ωB97M-V/SMD//B3LYP-D4 predicts that the aqueous cleavage of the Si-O bond of SiH-O at a corner of the cage Si4O6, whose other corners bear H (a cluster model of hydrogen silsesquioxane) by HF (extra explicit waters: 3, etchant: 1 M, mechanism: associative) (remark: this method missed its lab check) has a ΔE$_{el}$(separated reactants → reactant complex) of -18.9 kJ mol⁻¹, an electronic energy of TS1 (Si–F bond formation and H transfer) relative to the separated reactants of -13.4 kJ mol⁻¹, an electronic energy of the adduct intermediate relative to the separated reactants of -39.9 kJ mol⁻¹, a TS2 electronic energy referenced to the free reactants (Si-O bond-breaking step involving 2 H transfers) of -32.4 kJ mol⁻¹ and an electronic energy of the product complex relative to the isolated reactants of -99.9 kJ mol⁻¹.

ωB97M-V/SMD//B3LYP-D4 gives the aqueous cleavage of the Si-O bond of Si(CH=CH2)(OH)2-OSiH3 (a cluster model of a low-k film or a silane's monolayer) by HF (extra explicit waters: 3, etchant: 1 M, mechanism: associative) (remark: this method missed its lab check) a ΔE$_{el}$(separated reactants → reactant complex) of -36.7 kJ mol⁻¹, an electronic energy of TS1 (Si–F bond formation and 2 H transfers) relative to the separated reactants of -6.5 kJ mol⁻¹, an electronic energy of the first intermediate (adduct) relative to the separated reactants of -19.5 kJ mol⁻¹, an electronic energy change from the isolated reactants to transition state 2 (hydrogen transfer) of -17.5 kJ mol⁻¹, a relative electronic energy of the second intermediate (adduct, separated reactants set to zero) of -23.8 kJ mol⁻¹ and a ΔE(TS3, Si–O cleavage) relative to isolated reactants of -25.0 kJ mol⁻¹.

ωB97M-V/SMD//B3LYP-D4 gives the aqueous reaction of the HF$_{2}$⁻ anion with Zn(OH)(H$_{2}$O)$_{2}$-OZn(OH)(H$_{2}$O)$_{2}$ (a model cluster for oxides of In, Ga, Zn or Sn, including IGZO and ITO) that breaks the Zn-O bond (3 additional explicit H₂O, etchant at 1 mol L⁻¹, path starting with binding of the new group at the metal center) (remark: this method missed its lab check; includes the metal's uptake of water; the metal may hold too few waters; forms with a further bridge, which can be much lower, were left out) a ΔE$_{el}$(separated reactants → reactant complex) of -110.7 kJ mol⁻¹, an electronic energy of TS1 (Zn–F bond formation) relative to the isolated reactants of -95.6 kJ mol⁻¹, an electronic energy change from separated reactants to the intermediate in which the metal has gained a ligand other than water and the bond is still intact of -126.1 kJ mol⁻¹, an electronic energy of the second transition state relative to the separated reactants (Zn-O forms and Zn-O breaks) of -78.5 kJ/mol and an electronic energy of the product complex relative to the isolated reactants of -103.9 kJ mol⁻¹.

ωB97M-V/SMD//B3LYP-D4 gives the wet-etch step in which H$_{3}$PO$_{4}$ and H$_{3}$O⁺ in water jointly break the Si-O bond of the SiO$_{2}$ cluster model Si(OSiH$_{3}$)(OH)$_{2}$-OSiH$_{3}$ (extra explicit H2O: 3, etchant: 1 mol/L, preassociated, mechanism: associative) (remark: this method missed its lab check) a ΔE$_{el}$(separated reactants → reactant complex) of -50.1 kJ mol⁻¹, an electronic energy of TS1 (Si–O bond formation) relative to the isolated reactants of -15.8 kJ mol⁻¹, an electronic energy of the first intermediate (adduct) relative to the separated reactants of -22.5 kJ mol⁻¹, an electronic energy change from the isolated reactants to transition state 2 (hydrogen transfer) of -11.5 kJ mol⁻¹, a relative electronic energy of the second intermediate (adduct, separated reactants set to zero) of -15.0 kJ mol⁻¹ and a ΔE(TS3, Si–O cleavage) relative to isolated reactants of -7.7 kJ mol⁻¹.

ωB97M-V/SMD//B3LYP-D4 predicts that the aqueous cleavage of the Si-Si bond of SiH(SiH3)2-SiH3 (a cluster model of silicon) by HF with H3O⁺ (3 further explicit waters, etchant at 1 mol/L, its parts already together, associative path) (remark: this method missed its lab check) has a ΔE$_{el}$(separated reactants → reactant complex) of -20.2 kJ mol⁻¹, an electronic energy of TS1 (Si–F bond formation and 4 H transfers) relative to the separated reactants of 89.4 kJ mol⁻¹, an electronic energy of the adduct intermediate relative to the separated reactants of 65.7 kJ mol⁻¹, an electronic energy of the second transition state relative to the separated reactants (Si-Si breaks and H transfer) of 87.3 kJ/mol and an electronic energy of the product complex relative to the isolated reactants of -89.9 kJ mol⁻¹.

ωB97M-V/SMD//B3LYP-D4 predicts that the attack of NH$_{2}$O⁻ on Si(CH$_{3}$)$_{3}$-OSi(OH)$_{3}$ (a cluster representing a silylated oxide or low-κ dielectric film) that breaks the Si–O bond in water (extra explicit waters: 3, etchant: 1 M, mechanism: associative) (remark: this method missed its lab check) has a ΔE$_{el}$(separated reactants → reactant complex) of -97.9 kJ mol⁻¹, an electronic energy of TS1 (Si–O bond formation) relative to the isolated reactants of 5.1 kJ mol⁻¹, an electronic energy of the adduct intermediate relative to the separated reactants of -21.7 kJ mol⁻¹, a ΔE$_{elec}$ of the Si–O bond-breaking transition state TS2 vs. separated reactants of -12.7 kJ mol⁻¹ and an electronic energy of the product complex relative to the isolated reactants of -61.0 kJ mol⁻¹.

ωB97M-V/SMD//B3LYP-D4 predicts that Ge–Si bond cleavage in Ge(SiH$_{3}$)$_{3}$-SiH$_{3}$ (a cluster model of SiGe) by HF$_{2}$⁻ in aqueous solution (with 3 extra water molecules treated explicitly, 1 mol L⁻¹ etchant, direct pathway involving no adduct) (remark: this method missed its lab check) has a ΔE$_{el}$(separated reactants → reactant complex) of -21.3 kJ mol⁻¹, an electronic energy of the transition state relative to the separated reactants (Si-F forms, Ge-F forms, Ge-Si breaks and H transfer) of 126.4 kJ/mol and an electronic energy of the product complex relative to the isolated reactants of -18.0 kJ mol⁻¹.

ωB97M-V/SMD//B3LYP-D4 gives the aqueous cleavage of the Si-N bond of Si(SiH3)2(NH2)-NHSiH3 (a cluster model of silicon-rich nitride) by acid hydrolysis with H3O⁺ (extra explicit waters: 3, etchant: 1 M, mechanism: associative) (remark: this method missed its lab check) a ΔE$_{el}$(separated reactants → reactant complex) of -76.5 kJ mol⁻¹, an electronic energy of TS1 (Si–O bond formation and H transfer) relative to the separated reactants of -57.7 kJ mol⁻¹, an electronic energy of the first intermediate (adduct) relative to the separated reactants of -67.3 kJ mol⁻¹, an electronic energy of TS2 (2 H transfers) relative to the separated reactants of -48.8 kJ mol⁻¹, a relative electronic energy of the second intermediate (adduct, separated reactants set to zero) of -110.5 kJ mol⁻¹ and an electronic energy of the product complex relative to the isolated reactants of -91.3 kJ mol⁻¹.